MS-B86bl run on brownmillerite Ca2Al2O5 finished: formation enthalpy = -2.94 eV/atom; vs measured: Ca2Al2O5 (amorphous): formation enthalpy = -3.35 eV/atom (298 K, glass)